DFT results

With optB88-vdW on rev-vdW-DF2 geometries, we obtain for an ordered monolayer of the phosphonic acid C10H6F17O3P (R-PO(OH)2 → RPO3H* + H*, R = 1H,1H,2H,2H-perfluorodecyl, H* on a surface anion) on bare tetragonal SrTiO3(001), SrO-ended (1.65 molecules per nm², 1 per cell) (remark: not checked against measurements; protons moved, so the layer isn't quite the equation's product) a reaction energy per molecule (from the uncoated surface and the gas, negative if favourable) of -4.68 eV. Calculations on a surface Ga atom (bonded to 3 O, and to N of the adsorbate; 0.9 Å below the adsorbate-free surface's top heavy atom) beside the adsorbed product of the step O-H* + O-W(NtBu)2(NMe2)* → (O)2W(NtBu)2* + HNMe2 (earlier: W(NtBu)2(NMe2)2 binds at O-H and loses NMe2 as HNMe2) on amorphous InGaZnO4 with 6.9 OH per nm² (coverage 0.86 per nm²) with HSE06 ΔSCF on r²SCAN+rVV10 geometries (remark: its lab check passed, but had no case like this; one small patch, and a learned potential made the glass; the surface is metastable, as it has a lower form; its calibration, in a metal, may not carry over; the product may have lower forms) yield a core-level Ga 2p3/2 binding energy (from the vacuum level of the adsorbate-free surface, calibrated to one measured line) of 1122.31 eV. Calculations on H doping on the O site in an amorphous Al2O3 capacitor stack with Ru(0001) electrodes on both sides (3-fold Al-coordinated site in a-Al2O3, 8.1 Å from the electrode's outermost plane at interface 1, 10.5×10¹³ cm⁻²) with LAK (remark: one site in one model; includes another atom's leaving its site; the charge is unsure) yield a charge state at the electrode's Fermi level of 1 e. Calculations on a Sn atom (in C2H7O3Sn; bonded to 3 O, and to 2 O of the surface) of the adsorbed product of the step O-Sn(OMe)3* + H2O → O-Sn(OH)(OMe)2* + MeOH (earlier: Sn(OMe)4 monomer binds at O-H and loses OMe as MeOH) on hydroxyl-terminated wurtzite ZnO(0001) with bridging OH at a surface density of 5.6 nm⁻² (surface coverage 0.92 nm⁻²) with r²SCAN on r²SCAN+rVV10 geometries (remark: the slab has an unscreened polarization field; the product may have lower forms) yield a Bader charge of Sn (ground state) of 2.44 e, a Bader charge of Sn (with the core hole, counting its charge) of 2.72 e and an adsorbate's gain of Bader electrons with the core hole (which overstates the charge transfer) of 0.39. Calculations on silver on a lattice site (Ag(C)) in diamond (carbon) (charge -1, spin 1, about C3v symmetry, nucleus: C with 4 C at 1.54 to 1.56 Å, 2.97 Å from the atom with the most spin, mean of 3 alike) with DD-PBE0 on HSE06 geometries yield an isotropic ¹³C hyperfine coupling a of 4.64 MHz, an axial ¹³C hyperfine coupling b (A∥ = a + 2b) of -0.51 MHz and a net spin on the atom (in its Voronoi cell) of 0.014 electrons. Calculations on antipolar orthorhombic (Pbca) HfO2 with uncompensated vacancies on 1.56% of the O sites (clamped to the polar phase's (001) plane at 0% biaxial strain, in its own lowest orientation, Hf32O63 cell) with DFT (PBEsol) (remark: not checked against measurements) yield an energy relative to the polar Pca21 film of -16.9 meV per formula unit. With DFT (r2SCAN), we obtain for a substitutional cobalt impurity at the lanthanum site (Co(La)) in hexagonal lanthanum oxide [P-3m1] (net magnetization 2 μB (q = -2), 1 μB (q = -3)) (remark: it has rearranged away from the named sites; the host also self-traps holes; such energies were too low in their lab check) a vertical emission energy if radiative (hole capture at charge -3) of 3.12 eV. With transition-state theory on HSE06-D3(BJ)//r²SCAN+rVV10 with a ωB97M-V cluster correction, we obtain for the etch step (*Ge)GeF3 + H(g) → *Ge• + GeHF3(g) (H• breaking the last Ge-Ge back bond; once the site has reacted with 2 F2) on Ge(110), with one F on each top Ge atom (1.36 nm² cell) (remark: r2SCAN+rVV10 missed its lab check on barriers; a barrierless path may exist; its electronic state is in doubt; semilocal DFT tends to lower or remove radicals' barriers) a log10 of the rate of crossing the barrier in s⁻¹ (from the gas at 1 Torr, per free site, 25 °C) of -7.5, a log10 of the rate of crossing the barrier in s⁻¹ (from the gas at 1 Torr, per free site, 250 °C) of -2.1 and a log10 of the rate of crossing the barrier in s⁻¹ (from the gas at 1 Torr, per free site, 600 °C) of 0.8. With ωB97X-D3(BJ), we obtain for RuF5 + HCOOH → Ru(HCOO)F4 + HF (gas-phase protonolysis) a Ru-O distance (new bond in the first product) of 2.05 Å, a Ru-O Mayer bond order (new bond in the first product) of 1.21, a Hirshfeld charge on the Ru in the first product of 0.95 e, a H-F distance (new bond in the second product) of 0.93 Å and a H-F Mayer bond order (new bond in the second product) of 0.97. Calculations on the recoil ejection of O from the surface of initially bare cubic TaN(100), then modified (added O: 1.3 per nm²) (topmost O, bonded to 1 surface Ta atom, initial velocity along the outward normal, 0.77 nm² supercell, T = 0 K) with r²SCAN molecular dynamics (remark: not checked against measurements) yield an outward kinetic energy left to the O once it has escaped (estimated after a recoil of 9.124 eV) of 0.12 eV and an outward kinetic energy left to the O once it has escaped (estimated after a recoil of 12.69 eV) of 3.81 eV. With HSE06-D3(BJ)//r²SCAN+rVV10, we obtain for the reaction PH3(g) + Cl* → PH2* + HCl(g) (exchange with a surface group; the two bonds swap partners) at a surface Si atom that is rebonded to a step on Cl/Si(001)-(2×1) with rebonded SB-type steps (4.73 nm² slab cell) (remark: not checked against measurements; a higher saddle may lie on the way; the saddle covers only a later part of the step; the saddle covers only part of the step) a reverse barrier (from the adsorbed products) of 0.13 eV. With DFT (r2SCAN), we obtain for a substitutional antimony impurity at the iridium site (Sb(Ir)) in Al1 Ir1 [Pm-3m] a Bader charge of Sb of -0.62 e, a magnetic moment of Sb of 0 μB, a relaxation volume of 12.4 Å³, a shortest Sb-Al distance of 2.71 Å and a shortest Sb-Ir distance of 3.00 Å. Calculations on a surface Hf atom (bonded to 5 O and N, and to F of the adsorbate; 1.1 Å below the adsorbate-free surface's top heavy atom; Hf-O 2.08 to 2.32 Å, Hf-N 2.23 Å, Hf-adsorbate F 1.97 Å) beside reacted ClF3 (split into ClF (with no bond to the surface) and 2 × F (on Hf)) on amine-functionalized monoclinic HfO2(001) bearing 3.8 bridging NH2 and 3.8 bridging OH groups per square nanometer (surface coverage 0.95 nm⁻²) with HSE06 ΔSCF on r²SCAN+rVV10 geometries (remark: its lab check passed, but had no case like this; the surface is metastable, as it has a lower form; its calibration, in a metal, may not carry over; other products may be lower; less sure for a transition metal in a compound) yield a core-level Hf 4f7/2 binding energy (from the vacuum level of the adsorbate-free surface, calibrated to one measured line) of 21.10 eV. Calculations on the reaction HCOOH* → COOH* + H* on Rh(111) precovered with 1.3 acac per nm² (1.57 nm² cell, acac: acetylacetonate) with RPBE//rev-vdW-DF2 (remark: not checked against measurements) yield a reaction energy (each species adsorbed separately) of -0.64 eV. With r²SCAN with semicore states, we obtain for an O atom (bonded to 1 In and 2 Ga at 1.83 to 2.16 Å) in non-crystalline In-Ga oxide of metal composition In:Ga = 1:2 (defect-free, melt-quenched sample 8) (remark: such values missed their lab check; a learned potential made the glass) a quadrupole coupling C_Q of ¹⁷O of 5.11 MHz. Calculations on a C atom (bonded to 4 F) of intact adsorbed CF4 on clean β-Si3N4(0001) surface (surface coverage 0.67 nm⁻²) with PBEsol ΔSCF on r²SCAN+rVV10 geometries (remark: not checked against measurements; the surface is metastable, as it has a lower form; at best metastable, as a reacted form is lower; less sure, as electrons probably drifted into a level that the hole pulls down) yield a core-level C 1s binding-energy shift (relative to C bonded to 4 F in gaseous CF4) of -0.64 eV. With PBEsol on HSE06 geometries, we obtain for the vacancy–lanthanum complex (Vac(O)–La(Zr)) in HZO [Pc] (polar orthorhombic phase, Hf and Zr in alternate (001) planes, charge 0, spin 1/2, on the O site with 1 Hf and 2 Zr at a mean 2.11 Å, about C1 symmetry, nucleus: Zr with 6 O at 2.02 to 2.24 Å, 3.58 Å from the atom with the most spin) (remark: the isotropic part lacks core polarization) an axial ⁹¹Zr hyperfine coupling b (A∥ = a + 2b) of -11.5 MHz. Calculations on the reaction Mo(PhMe)2* → Mo(PhMe)* + PhMe* on Mo(110) precovered with 1.1 PhMe per nm² (simulation cell of 1.75 nm² in the surface plane) with harmonic transition-state theory on optB88-vdW//rev-vdW-DF2 (remark: the same calculation in rev-vdW-DF2 missed its lab check on clean surfaces' barriers; the barrier may be far too high, as the path may not begin at the reactant's lowest pose; the path may rise further; only an estimate, as no saddle converged; may be too fast, as any rise to the separated fragments isn't counted) yield a log10 of the forward rate constant in s⁻¹ (200 °C) of 1.9, a log10 of the forward rate constant in s⁻¹ (300 °C) of 3.8 and a log10 of the forward rate constant in s⁻¹ (400 °C) of 5.1. Calculations on the overall reaction ScI3(g) + (5/4) Si2H6(g) = ScSi(s) + (3/2) SiI2(g) + (15/4) H2(g) with optB88-vdW//rev-vdW-DF2 (remark: this method missed its lab check, putting depositions too far uphill) yield an electronic reaction energy of 2.03 eV, a reaction free energy with each gas at 1 bar (200 °C) of 0.33 eV, a reaction free energy with each gas at 1 bar (300 °C) of 0.02 eV and a reaction free energy with each gas at 1 bar (400 °C) of -0.30 eV. Calculations on the band of the antisymmetric Si-O stretch of O bonded to two Si (one mode per cell) at the reacting site after the step O-H* + SiMe3(NMe2) → O-SiMe3* + HNMe2 on OH-terminated α-cristobalite SiO2(101) with 4.9 single Si-OH groups per nm² (lateral cell size 1.6 nm²) with rev-vdW-DF2 (remark: the product may have lower forms) yield a mean length of the stretching bonds of 1.638 Å. Calculations on an ordered monolayer of the thiol C6H5F9S (R-SH → RS* + H*, R = 1H,1H,2H,2H-perfluorohexyl, H* on a surface anion) on bare anatase TiO2(101) with BEEF-vdW on rev-vdW-DF2 geometries (remark: not checked against measurements; a small difference, which magnifies errors; at one density or more, protons moved, so the layer isn't quite the equation's product) yield a reaction energy per added molecule (on going from 2.07 to 2.58 per nm², negative if favourable) of -1.2 eV and a reaction energy per added molecule (on going from 2.58 to 3.45 per nm², negative if favourable) of -1.0 eV. With r²SCAN ΔSCF on HSE06 geometries, we obtain for a Si atom (bonded to 4 N at 1.70 to 1.84 Å; 1.9 Å from the defect's centre; 3.6 Å into the amorphous Si2N2O from the other interface) at an N vacancy (charge +1; 4.6 Å into the amorphous Si2N2O from the interface) in a stack of Si2N2O/Si(001) interface (remark: atoms' shifts narrowly missed their lab check; one small model of the interface; the frozen core made Si's shifts 12% too large in test molecules) a core-level Si 2p binding-energy shift (relative to the same atom without the defect) of 0.38 eV. Calculations on Ge substituting for one Si atom 5.1 Å below the Si-terminated (021) surface of TiSi2 in the C49 structure (a<c<b cell choice) with RPBE on rescaled rev-vdW-DF2 geometries (remark: the same calculation in rev-vdW-DF2 missed its lab check on pure metals; the real surface would probably be partly covered by its own adatoms) yield a substitution energy (Ge taken from solid Ge, Si returned to solid Si) of 0.35 eV. Calculations on SiH4 adsorbed on F-precovered (17.7 nm⁻²) Si-terminated Mo3Si(110) (simulation cell of 1.35 nm² in the surface plane) with rev-vdW-DF2 (remark: the surface itself rearranges; it may split as it lands) yield a Si-H bond length within the adsorbate of 1.49 Å.